Computed values

Calculations on the reaction Br* + H* → HBr(g) (recombinative desorption) at two bonded surface atoms (C-Br and C-H) on otherwise H-terminated diamond (110) surface (in-plane supercell area 1.07 nm²) with ωB97M-V//r2SCAN+rVV10 (remark: r2SCAN+rVV10 missed its lab check on barriers; a higher saddle may lie on the way; a lower path may exist; the products lie above the transition state; the saddle covers only part of the step; the saddle may be that of another motion; the surface rearranged as it relaxed) yield an E_a of 2.26 eV and an overall reaction barrier, maximum energy rise from any state to a subsequent state, including product desorption of 2.71 eV.
Calculations on the etch step (*Si)GeI3 + H2O(g) → *SiH + GeI3(OH)(g) (H2O breaking the last Ge-Si back bond) on Si(111), with one H on each top Si atom (1.15 nm² cell) with r2SCAN+rVV10 (remark: this method missed its lab check on barriers; a lower path may exist; a structure isn't fully relaxed) yield a ΔE‡ relative to the adsorbed reactants of 2.23 eV, a ΔE‡ measured from the separated reactants of 1.96 eV, a backward activation energy E_a,b (adsorbed products as reference) of 1.87 eV and an effective barrier (largest energy rise from an earlier to a later state along the pathway, including desorption) of 2.23 eV.
With RPBE//r2SCAN+rVV10, we obtain for the reaction CoCp2 → Co(C5H5)* + C5H5* (dissociative adsorption) on TiN(100) surface without adsorbates (in-plane supercell area 1.16 nm²) (remark: r2SCAN+rVV10 missed its lab check on barriers; its electronic state is in doubt) an E_a,fwd, largest local-minimum-to-saddle rise of 1.12 eV, an apparent barrier referenced to separated reactants of 1.40 eV, a backward barrier, largest climb from a minimum to a saddle of 1.30 eV and a ΔE‡_overall, largest rise from any state to a subsequent one of 1.40 eV.
With HSE06-D3(BJ)//r2SCAN+rVV10, we obtain for the reaction Ga-O-H* + SiCl4 → Ga-O-SiCl3* + HCl (next cycle's ligand exchange; following O-H* + GaMe3 → O-GaMe2* + CH4 and then O-GaMe2* + H2O → O-GaMe(OH)* + CH4 and then O-GaMe(OH)* + H2O → O-Ga(OH)2* + CH4; the grafted Ga is bonded to one O and one OH of the surface) on α-cristobalite SiO2(101) with a single-silanol density of 4.9 nm⁻² (A_cell = 1.63 nm²) (remark: r2SCAN+rVV10 missed its lab check on barriers; a lower path may exist; the saddle covers only part of the step; the starting surface has a lower form) a barrier height ΔE‡ referenced to the adsorbed reactant state of 0.48 eV, an E(TS) − E(separated reactants) of -0.10 eV, a reverse energy barrier from the product state before desorption of 0.91 eV and an effective barrier with desorption included (largest climb from any state to a later one along the reaction path) of 0.48 eV.
With r2SCAN+rVV10, we obtain for the etch step (*Ge)2(*GeH)GeH + Br(g) → (*Ge)2(*GeH)Ge• + HBr(g) (Br• taking H) on H/Ge(100)-(2×1) with H-Ge-Ge-H dimers (A_cell = 1.28 nm²) (remark: this method missed its lab check on barriers; no saddle was found; semilocal DFT tends to lower or remove radicals' barriers; the barrier from the intact adsorbed state is unknown; the path is probably at a poor site) an E_a from the start of the path of 0.00 eV and an effective barrier (largest energy rise from an earlier to a later state along the pathway, including desorption) of 0.28 eV.
Calculations on the etch step CHF3(g) → CHF2 (on 1 P) + F (on 1 Ga) (CHF3 breaking its C-F bond) on (110)-oriented GaP with a clean surface (1.25 nm² slab cell) with HSE06-D3(BJ)//r2SCAN+rVV10 (remark: not checked against measurements) yield an intrinsic barrier from the adsorbed state of 1.45 eV, an energy of the TS referenced to the separated reactants of 1.17 eV, a transition-state energy relative to the final state, E_TS − E_FS of 2.04 eV and a max_(i<j) (E_j − E_i) along the reaction path of 1.45 eV.
Calculations on the ligand transfer F* + AlCl2(CH3) → Cl* + AlFCl(CH3), which hands Cl to a top Zr atom (originally bonded to 6 F) on (-111) surface of β-ZrF4 (1.80 nm² slab cell) with ωB97M-V//r2SCAN+rVV10 (remark: r2SCAN+rVV10 missed its lab check on barriers; a higher saddle may lie on the way) yield an intrinsic barrier from the adsorbed state of 0.64 eV, an energy of the TS referenced to the separated reactants of -1.00 eV, a transition-state energy relative to the adsorbed products of 0.36 eV and an overall activation energy with desorption included, taken as the largest climb from any state to a later one of 1.70 eV.
With r2SCAN on r2SCAN+rVV10 geometries, we obtain for the reaction Te-O + NH3 → Te-NH2 + H-O of one molecule with one Te-O bond in non-crystalline TeO2 (for one representative 1.99 Å Te–O bond, attacked Te coordinated by 4 O, leaving O by 2 Te, Te–O–Te angle 123°) (remark: barely checked against measurements; a learned potential made the glass; other bonds change too; probably about 0.2 eV too low, to judge by coupled cluster on molecules; includes the molecule's move from another atom, where it may react more easily; the attacked bond doesn't fully break) a reaction barrier measured from the molecule's most stable state beside the bond of 1.58 eV.
With rev-vdW-DF2//r2SCAN+rVV10, we obtain for the reaction Ga(CH3)2* → GaCH3* + CH3* (decomposition of an adsorbed fragment; the group's CH3 moves to a surface Al atom that is three or more bonds from its site, and its Ga atom bonds to a surface N atom that is two bonds from its site) at two bonded surface atoms (Al-H and N-Ga(CH3)2) on otherwise clean AlN(10-10) (1.23 nm² cell) (remark: r2SCAN+rVV10 missed its lab check on barriers) an E_a of 0.21 eV and a reverse barrier height E_b,rev of 0.22 eV.
Calculations on the reaction Te (adatom) + Si (top layer) → Te (top layer) + Si (adatom) (an adatom's exchange into the top layer) on clean (2×1)-reconstructed Si0.75Ge0.25(001) under −1.0% epitaxial strain, matched to Si (in-plane supercell area 2.36 nm²) with r2SCAN+rVV10 (remark: not checked against measurements; a bare dimer is flat rather than buckled in some state; one random arrangement of the alloy) yield an E_a from an intermediate of 1.97 eV and a reverse barrier height E_b,rev of 1.03 eV.
Calculations on the ligand transfer F* + HI → I* + HF, which hands I to a top In atom (originally bonded to 3 O and 3 F) on F-covered bixbyite In2O3(111) with 3.4 F atoms per nm² (1.78 nm² slab cell) with HSE06-D3(BJ)//r2SCAN+rVV10 (remark: r2SCAN+rVV10 missed its lab check on barriers; the reagent may bind far more strongly at the surface's O) yield an intrinsic barrier from the adsorbed state of 0.54 eV and an overall activation energy with desorption included, taken as the largest climb from any state to a later one of 1.03 eV.
With RPBE//r2SCAN+rVV10, we obtain for the etch step CH2F2(g) → CH2 (on 2 O) + 2 F (each on 1 Ti), with the surface's Ti-O and Ti-O parted (CH2F2 breaking its C-F bond) on pristine (001) facet of anatase TiO2 (1.28 nm² slab cell) (remark: not checked against measurements; the surface is metastable, as it has a lower form) an intrinsic barrier from the adsorbed state of 0.59 eV, an energy of the TS referenced to the separated reactants of 0.77 eV, a transition-state energy relative to the final state, E_TS − E_FS of 4.26 eV and a max_(i<j) (E_j − E_i) along the reaction path of 0.77 eV.